Calculated properties

formula & symmetry & system & method & remark & result \\
\hline
zinc-blende GaAs & F-43m & Cr on Ga's site, charge 0, spin 3/2, about C3v symmetry, nucleus: Cr with 4 As at 2.46 to 2.47 Å, part of the defect and with the most spin & HSE06 & - & net spin on the atom (in its Voronoi cell) 3.570 electrons; net s spin on the atom (in its PAW sphere) 0.044 electrons; net p spin on the atom (in its PAW sphere) 0.022 electrons; net d spin on the atom (in its PAW sphere) 3.290 electrons \\
monoclinic HfO₂ & - & N-Ti pair (N_O–Ti_Hf), charge +2, spin 1/2, on the O site with 3 Hf at a mean 2.08 Å, about C1 symmetry, nucleus: Ti with 6 O at 1.92 to 2.26 Å and 1 N at 2.01 Å, part of the defect, 2.01 Å from the atom with the most spin & r2SCAN on HSE06 geometries & - & net spin on the atom (in its Voronoi cell) -0.036 electrons \\
HfZrO4 & Pc & Cr on Hf's site, polar orthorhombic phase, Hf and Zr in alternate (001) planes, charge +1, spin 1/2, about C1 symmetry, nucleus: Hf with 7 O at 2.09 to 2.26 Å, 3.55 Å from the atom with the most spin & HSE06 & may be spin-contaminated & net spin on the atom (in its Voronoi cell) 0.003 electrons; net d spin on the atom (in its PAW sphere) 0.003 electrons \\
wurtzite GaN & P6₃mc, no. 186 & Os dopant on a Ga site, charge +3, spin 1, about C3v symmetry, nucleus: Os with 4 N at 1.86 to 1.88 Å, part of the defect and with the most spin & DD-PBE0 on HSE06 geometries & - & net spin on the atom (in its Voronoi cell) 1.080 electrons \\
monoclinic ZrO₂ & - & Co dopant on a Zr site, charge -1, spin 2, about C1 symmetry, nucleus: Co with 5 O at 1.89 to 2.30 Å, part of the defect and with the most spin & r2SCAN on HSE06 geometries & - & net spin on the atom (in its Voronoi cell) 3.072 electrons \\
Si-I & - & Au-S pair (Au_Si–S_Si), charge +1, spin 1, about C3v symmetry, nucleus: Si with 3 Si at 2.33 to 2.34 Å and 1 Au at 2.40 Å, 2.4 Å from the atom with the most spin, mean of 3 alike & PBEsol on HSE06 geometries & the ground state is unsure & net spin on the atom (in its Voronoi cell) 0.210 electrons \\
3C-SiC & F-43m, no. 216 & Fe dopant on a Si site, 3C polytype, charge 0, spin 2, about C3v symmetry, nucleus: Si with 4 C at 1.88 to 1.90 Å, 3.09 Å from the atom with the most spin, mean of 3 alike & DD-PBE0 on HSE06 geometries & may be spin-contaminated & net spin on the atom (in its Voronoi cell) 0.015 electrons \\
zincblende InP & F-43m, no. 216 & Se-vacancy pair (Se_P–Va_P), charge +1, spin 1/2, about C1 symmetry, nucleus: In with 2 P at 2.62 to 2.70 Å, 1 Se at 3.10 Å and 2 In at 3.14 to 3.29 Å, 3.14 Å from the atom with the most spin & HSE06 & this charge is never the stable one & net spin on the atom (in its Voronoi cell) 0.135 electrons; net s spin on the atom (in its PAW sphere) -0.013 electrons; net p spin on the atom (in its PAW sphere) 0.095 electrons; net d spin on the atom (in its PAW sphere) 0.018 electrons \\
rutile SnO₂ & - & Bi dopant on a Sn site, charge 0, spin 1/2, about D2h symmetry, nucleus: Sn with 6 O at 2.06 to 2.07 Å, 5.73 Å from the atom with the most spin, mean of 8 alike & PBEsol on HSE06 geometries & - & net spin on the atom (in its Voronoi cell) 0.002 electrons \\
hexagonal La₂O₃ & P-3m1, no. 164 & Ge-Si pair (Ge_La–Si_La), charge +1, spin 1/2, about C1 symmetry, nucleus: La with 7 O at 2.31 to 3.01 Å, 4.88 Å from the atom with the most spin & r2SCAN on HSE06 geometries & this charge is never the stable one & net spin on the atom (in its Voronoi cell) 0.004 electrons \\
zincblende SiGe & - & Ag dopant on a Si site, an ordered alloy, charge +1, spin 1, about Cs symmetry, nucleus: Ge with 3 Si at 2.37 to 2.40 Å and 1 Ag at 2.53 Å, 4.16 Å from the atom with the most spin, mean of 2 alike & PBEsol on HSE06 geometries & - & net spin on the atom (in its Voronoi cell) 0.177 electrons \\
α-Al₂O₃ & - & C-F pair (C_Al–F_O), charge +3, spin 1/2, about C1 symmetry, nucleus: Al with 6 O at 1.83 to 2.00 Å, 1.88 Å from the atom with the most spin & DD-PBE0 on HSE06 geometries & - & net spin on the atom (in its Voronoi cell) -0.009 electrons \\